First-principles data

MgNi9In2 (R-3m, #166) by DFT (r2SCAN) -> quadrupole coupling size (In) 85.1 MHz, highest NQR line (In) 14.2 MHz
InHf2(PO4)3 (R-3c, #167) by DFT (r2SCAN) -> quadrupole coupling size (Hf) 436 MHz, highest NQR line (Hf) 93.3 MHz, field gradient Vzz (P) 0.53 ×10²¹ V/m², field gradient's asymmetry (P) 0.96